{"formula": "Zn2SnAs2I2", "sg": "P-4m2", "xc": "r²SCAN+rVV10", "magnetization M [μ_B/atom]": 0.00}